We ran ωB97X-D3(BJ) on gaseous GaH2(OMe)⁺ (doublet, cation of: dihydrido(methoxo)gallium) and found that its zero-point energy is 1.424 eV, its lowest harmonic wavenumber is 78 cm-1 and its highest harmonic wavenumber is 3174 cm-1.

When the recoil ejection of OH from the surface of hydroxylated α-Al2O3(0001), with 15.3 bridging OH per nm² (outward momentum normal to the surface imparted to the entire OH moiety, attached via 2 O–Al bonds with its O lying 0.86 Å beneath the topmost atom, 1.37 nm² simulation cell, 0 K) is calculated with r²SCAN molecular dynamics (remark: not checked against measurements), the outward kinetic energy left to the OH once it has escaped (estimated after a recoil of 9.031 eV) is 0.56 eV and the outward kinetic energy left to the OH once it has escaped (estimated after a recoil of 9.747 eV) is 1.27 eV.

We ran HSE06 on r²SCAN geometries on a Zn atom (bonded to 4 O at 1.88 to 2.03 Å) in amorphous In-Ga-Zn oxide (In:Ga:Zn = 1:3:6) (defect-free, quenched sample 3) (remark: such values missed their lab check; a learned potential made the glass) and found that its quadrupole coupling C_Q of ⁶⁷Zn is 24.8 MHz.

When the reaction Ti(N(CH3)2)2(NH)Cl2* → Ti(N(CH3)2)2(NH)Cl* + Cl* on N/Ti-terminated TiN(100) is calculated with rev-vdW-DF2 (remark: this method puts whole depositions too far uphill), the reaction energy (each species adsorbed separately) is -0.22 eV.

We ran rev-vdW-DF2 on bond scission in adsorbed C2H2 to give 2 CH* on Cu(111) (remark: the saddle has no imaginary mode on a rigid slab) and found that its C-C distance in the transition state (breaking bond) is 2.45 Å, its net Bader charge on the adsorbate in the transition state is -0.94 e and its zero-point correction to the forward barrier is -0.09 eV.

When the reaction Co(tmeda)* → Co* + tmeda* on Co(0001) (tmeda: tetramethylethylenediamine) is calculated with rev-vdW-DF2 (remark: this method puts whole depositions too far uphill), the reaction energy (each species adsorbed separately) is 0.79 eV.

When an O atom (bonded to 3 Ga and 1 Zn at 1.92 to 2.06 Å) in amorphous phase of In-Ga-Zn-O with 1:2:1 cation stoichiometry (quenched sample no. 1, free of defects) is calculated with r²SCAN with semicore states (remark: such values missed their lab check; a learned potential made the glass), the quadrupole coupling C_Q of ¹⁷O is 2.93 MHz.

When wurtzite AlN doped with 33.3% In on the cation sites ((0001) film, εxx = εyy = -2%, single SQS cell (Al32In16N48), single ferroelectric domain) is calculated with r²SCAN+rVV10 (remark: this method missed its lab check), the piezoelectric constant d33,f of a clamped film (along its normal) is 2.64 pm/V.

We ran optB88-vdW//r²SCAN+rVV10 on the reaction N-H* + MoCl5 → N-MoCl4* + HCl at a full inhibitor layer of methanesulfonic acid (bound by MeSO3H + NH2* → CH3SO3* + NH3; 3.4 per nm²) on amorphous Si3N4 surface with 4.3 NH2 nm⁻² and 4.3 NH nm⁻² (surface cell area 1.16 nm²) (remark: not checked against measurements; its edge-sharing tetrahedra may be unusually reactive; one patch of a glass that a learned potential made; the slab has a lower form) and found that its reaction energy (from the separated reactants to the adsorbed products) is -0.46 eV and its reaction energy (from the separated reactants to the separated products) is -0.06 eV.

When the fcc Rh(111)/TaC(001)/fcc Rh(111) junction with 4 atomic layers of rock-salt TaC (bottom layer first, near-coincidence cell with 5, 3 and 5 surface unit cells, strain no more than 2.9%, twist angles between neighbouring crystals' close-packed directions θ1 = 14°, θ2 = 14°, parallel lead orientations (no twin)) is calculated with r²SCAN (remark: this method missed its lab check; an idealized interface; it has moments that may be an artifact), the work of adhesion (between the TaC and the upper Rh) is 3.06 J/m².

When MoCl5(ads) on bare monoclinic-phase ZrO2(-111) (molecular adsorption, coverage 0.75 nm⁻²) is calculated with r²SCAN+rVV10 (remark: at best metastable, as a reacted form is lower in r2SCAN+rVV10), the deformation energy of the surface is 2.14 eV, the deformation energy of the adsorbate is 1.75 eV, the interaction energy of the deformed adsorbate and surface is -7.43 eV, the nonlocal dispersion term of the adsorption energy is -0.66 eV, the zero-point energy change on adsorption is 0.03 eV and the highest harmonic wavenumber of the adsorbate is 420 cm-1.

We ran PBEsol + Boltzmann transport with a constant mean free path on CrB-type HfAl (DFT-r2SCAN optimised structure, a0 < c0 < b0) (remark: the same calculation in r2SCAN missed its lab check; so anisotropic that a polycrystal's value can lie far from the mean) and found that its ordinary weak-field Hall coefficient at 295 K (negative if electron-like) (field along a) is 11.8 ×10⁻¹⁰ m³/C, its ordinary weak-field Hall coefficient at 295 K (negative if electron-like) (field along b) is 1.18 ×10⁻¹⁰ m³/C, its ordinary weak-field Hall coefficient at 295 K (negative if electron-like) (field along c) is 2.06 ×10⁻¹⁰ m³/C and its ordinary weak-field Hall coefficient at 295 K (negative if electron-like) (averaged over directions) is 5.01 ×10⁻¹⁰ m³/C.

When Cl substituting for Ti at the (131) twin boundary in C54 TiSi2 (1.37 solute atoms per nm², with a the shortest axis and c the longest) is calculated with r²SCAN, the shortest Cl-Ti distance is 2.37 Å, the shortest Cl-Si distance is 2.67 Å, the Bader charge of the Cl solute is -0.78 e and the expansion normal to the boundary, relative to the clean one is 0.20 Å.

We ran r²SCAN on an O atom (bonded to 2 In and 1 Zn; 3.16 Å from the defect) at an O vacancy (charge +2; the missing O was bonded to 1 In and 2 Ga; nearest metals Ga at 1.9 Å, Ga at 2.2 Å, In at 2.7 Å, Ga at 3.2 Å and Zn at 3.5 Å) in low-density a-InGaZnO4 model with ρ = 5.24 g·cm⁻³ (remark: such values missed their lab check; a learned potential made the glass) and found that its quadrupole coupling C_Q of ¹⁷O is 5.66 MHz and its field-gradient asymmetry η is 0.47.

When an O atom (bonded to 1 Ga and 3 Zn; 3.10 Å from the defect) at an O vacancy holding one H (charge +1; as H on metal; the missing O was bonded to 2 Ga and 1 Zn; nearest metals Ga at 1.7 Å, Zn at 2.9 Å, Ga at 3.0 Å, Zn at 3.4 Å and Zn at 3.4 Å) in amorphous gallium-zinc oxide (1:2 Ga:Zn) is calculated with r²SCAN (remark: not checked against measurements; a learned potential made the glass; without the cell's charged background, about 0.2 eV higher per unit of positive charge; with the core hole its sign may differ), the initial-state O 1s binding-energy shift (relative to its element's mean in the defect-free film) is 0.43 eV and the initial-state O 1s binding-energy shift (relative to the same atom without the defect) is -0.24 eV.

When the band of the C-H stretch of CH3 bonded to N (the lower in wavenumber of 2 such; 2 modes per cell) at the reacting site after the step O-H* + SiMe2(NMe2)2 → O-SiMe(NMe2)2* + CH4 on amorphous SiO2 surface with 4.1 OH groups per nm² (1.5 nm² surface cell) is calculated with r²SCAN+rVV10 (remark: one small patch, and a learned potential made the glass; the product may have lower forms), the mean length of the stretching bonds is 1.102 Å and the Cartesian force constant between the bond's two atoms (along the bond) is 27.3 eV/Å².